First-principles data

Crystal & System & Method & Remark & Result \\
\hline
Cu(100), with half a layer of Cl in fourfold hollows (c(2×2)) & MoO2Cl2 adsorbed, 1.01 nm² cell & r2SCAN+rVV10 & - & nearest-neighbor distance from the molecule's Mo to surface Cl 3.42 Å; net Bader charge of the adsorbed molecule -0.01 e \\
clean TiN (100) facet & full inhibitor layer of 1,3-diisopropylimidazol-2-ylidene (bound by IiPr → C9H15N2* + ½ H2), 1.78 nm² surface unit cell, packing density 1.7 molecules/nm² & r2SCAN+rVV10 & its electronic state is in doubt & largest opening diameter after removal of the most weakly bound molecule 4.5 Å; θ_vdW 0.84; maximum opening diameter 2.7 Å; average layer height above the surface, taken at the molecules' uppermost atoms 5.4 Å \\
bare W(110) & reaction [C2H6N]* + WF6 → F* + [C2H6N]WF5 at a full inhibitor layer of bis(dimethylamino)dimethylsilane (bound by SiMe2(NMe2)2 → SiC4H12N* + C2H6N*; 1.3 per nm²), 1.48 nm² cell & r2SCAN+rVV10 & an unconfirmed saddle; other bonds change too & d_short(W-N) of the reacting pairs at the TS 2.21 Å; longer reacting W-N distance at the transition state 3.07 Å; d_short(W-F) of the reacting pairs at the TS 2.01 Å; longer reacting W-F distance at the transition state 3.66 Å \\
hydroxylated α-cristobalite SiO₂(101) (4.9 single silanols/nm²) & reaction O-H* + Mo(PhEt)2 → O-Mo(PhEt)(PhEt·H)* (Mo(PhEt)2 = bis(ethylbenzene)molybdenum), cell footprint 1.63 nm² & ωB97M-V//r2SCAN+rVV10 & r2SCAN+rVV10 missed its lab check on barriers; a lower path may exist & reaction barrier from the adsorbed state 1.80 eV; ΔE‡ relative to the separated reactants 0.69 eV \\
a-Si₃N₄ slab terminated by NH₂ (4.3 nm⁻²) and NH (4.3 nm⁻²) & H2O adsorbed on a full inhibitor layer of butyltrihydroxysilane (bound by Si(nBu)(OH)3 + NH2* → SiC4H11O3* + NH3; 3.4 per nm²), 10 Pa gas pressure, 1.16 nm² cell & transition-state theory on r2SCAN+rVV10 & this method missed its lab check on layers' densities and losses; one patch of a glass that a learned potential made; the slab has a lower form & common logarithm of the fraction of sites occupied by the intact molecule at equilibrium at 250 °C, disregarding reactions -7.4 \\
a-HfO₂ with an OH site density of 6.7 sites/nm² & reaction O-H* + HfCl4 → O-HfCl3* + HCl at a full inhibitor layer of 1,2-ethanedithiol (bound by ethanedithiol + OH* → C2H5S2* + H2O; 3.3 per nm²), cell footprint 1.19 nm² & r2SCAN+rVV10 & an unconfirmed saddle; one patch of a glass that a learned potential made & partial charge of the reacting O atom at the transition state from Bader analysis -1.34 e; partial charge of the reacting H atom at the transition state from Bader analysis 0.47 e; partial charge of the reacting Hf atom at the transition state from Bader analysis 2.45 e; partial charge of the reacting Cl atom at the transition state from Bader analysis -0.61 e \\
Si₀.₅Ge₀.₅(100) terminated with OH on the Si atom and H on the Ge atom of every dimer, on alternate sides of the row & reaction Ge-H* + Hf(NMe2)4 → Ge-Hf(NMe2)3* + HNMe2 (Hf(NMe2)4 = tetrakis(dimethylamido)hafnium), 10 Pa gas pressure, 1.22 nm² cell & transition-state theory on ωB97M-V//r2SCAN+rVV10 & r2SCAN+rVV10 missed its lab check on sticking probabilities; one random arrangement of the alloy; with estimated vibrations & log10 of the forward rate constant from the adsorbed state (s⁻¹) at 250 °C 4.6 \\
amorphous WO₃ slab with a surface OH density of 4.1 per nm², modeling the native oxide on tungsten & reaction O-[C5H13O2Si]* + MoO2Cl2 → O-MoOCl2(O[C5H13O2Si])* at a full inhibitor layer of trimethoxy(propyl)silane (bound by Si(nPr)(OMe)3 + H* → SiC5H13O2* + CH4O; 2.0 per nm²), less one molecule per cell,, 10 Pa gas pressure, 1.46 nm² cell & transition-state theory on ωB97M-V//r2SCAN+rVV10 & not checked against measurements; from a constrained structure, not a true saddle; one patch of a glass that a learned potential made; the product can fall back, so it assumes a further step that takes 1 s; with estimated vibrations & base-10 logarithm of the per-site net rate in s⁻¹ at 250 °C, assuming no competing reactions -14.8; base-10 logarithm of the per-site net rate in s⁻¹ at 400 °C, assuming no competing reactions -14.6; base-10 logarithm of the per-site net rate in s⁻¹ at 550 °C, assuming no competing reactions -14.4 \\